According to rev-vdW-DF2, the elementary step Ta(CH₃)₃Cl₂* + * → Ta(CH₂)(CH₃)₂Cl₂* + H* on TaSi₂(101̄2) with Si termination (remark: this method missed its lab check; the barrier may be too low, as DFT didn't follow the whole path) has an activation energy (Ea) relative to the adsorbed reactant state of 0.52 eV and a transition-state energy referenced to the vapour-phase reactant of -0.72 eV.
According to r2SCAN+rVV10//rev-vdW-DF2, the reaction cod* → cyclo[CH2CH2CHCHCH2CHCHCH]* + H* on Rh(211) (cod: 1,5-cyclooctadiene) (remark: the same calculation in rev-vdW-DF2 missed its lab check; the slab's lower magnetic state isn't used) has an activation energy (Ea) relative to the adsorbed reactant state of 0.29 eV and a transition-state energy referenced to the vapour-phase reactant of -2.87 eV.
At the optB88-vdW//rev-vdW-DF2 level, the reaction MoCp(NO)* → Mo(NO)* + (Cp)* on Mo(110) (remark: the same calculation in rev-vdW-DF2 missed its lab check; the path may rise further; only an estimate, as no saddle converged) shows an activation energy (Ea) relative to the adsorbed reactant state of 1.00 eV.
According to optB88-vdW//rev-vdW-DF2, the reaction Ru(C2H5)Cp(CO)2* → RuCp(CO)2* + C2H5* on Ru(10-11) (remark: the same calculation in rev-vdW-DF2 missed its lab check; further bonds break past the saddle) has an activation energy (Ea) relative to the adsorbed reactant state of 0.70 eV and a transition-state energy referenced to the vapour-phase reactant of -2.47 eV.
At the RPBE//rev-vdW-DF2 level, the formation of surface-bound cyclopentadienyl and SiH₃ from adsorbed cyclo[CH(SiH₃)CHCHCHCH] on the Si termination of tetragonal MoSi₂(112) (remark: a much lower path may exist) shows an activation energy (Ea) relative to the adsorbed reactant state of 1.35 eV and a transition-state energy referenced to the vapour-phase reactant of 0.74 eV.
According to RPBE//rev-vdW-DF2, the bond scission of adsorbed H₂O that gives OH* and H* on copper (111) has an activation energy (Ea) relative to the adsorbed reactant state of 1.45 eV and a transition-state energy referenced to the vapour-phase reactant of 1.49 eV.
According to optB88-vdW//rev-vdW-DF2, the reaction Me-amd* → CH3CNCH3* + CH3N* on Ni/Si-terminated NiSi(111) (Me-amd: N,N'-dimethylacetamidinate) (remark: the same calculation in rev-vdW-DF2 missed its lab check) has an activation energy (Ea) relative to the adsorbed reactant state of 0.48 eV.
At the RPBE//rev-vdW-DF2 level, the cleavage of adsorbed SiH₂OC(CF₃)(CHC(CF₃)(O)) into surface-bound hexafluoroacetylacetonate and SiH₂ on the (211) face of iridium (hfac: hexafluoroacetylacetonate) (remark: a pose with a barely broken bond is lower) shows an activation energy (Ea) relative to the adsorbed reactant state of 1.06 eV.
At the r2SCAN+rVV10//rev-vdW-DF2 level, the bond scission of adsorbed CH₂CH₂I that gives CH₂CHI* and H* on nickel (111) (remark: the same calculation in rev-vdW-DF2 missed its lab check; the path may rise further; only an estimate, as no saddle converged; a reactant or product has no intact minimum; further bonds break past the saddle) shows an activation energy (Ea) relative to the adsorbed reactant state of 0.04 eV.
According to rev-vdW-DF2, the reaction Al(CH3CH(CH3)O)(C2H5)* → Al(C2H5)* + CH3CH(CH3)O* on Al-terminated γ-TiAl(110) (remark: this method missed its lab check) has an activation energy (Ea) relative to the adsorbed reactant state of 0.52 eV.
At the optB88-vdW//rev-vdW-DF2 level, the reaction Si3H8* → SiH3SiH2SiH2* + H* on Si-terminated NbSi2(10-12) (remark: the same calculation in rev-vdW-DF2 missed its lab check; it probably has a faster way to split) shows an activation energy (Ea) relative to the adsorbed reactant state of 0.05 eV and a transition-state energy referenced to the vapour-phase reactant of -1.07 eV.
According to r2SCAN+rVV10//rev-vdW-DF2, splitting of Al(CH₃)₃Br* into Al(CH₃)₂Br* + CH₃* on the mixed aluminum/scandium-terminated Al₃Sc(111) surface (remark: the same calculation in rev-vdW-DF2 missed its lab check; an adsorbate has partly split; an earlier saddle may be higher) has an activation energy (Ea) relative to the adsorbed reactant state of 0.26 eV.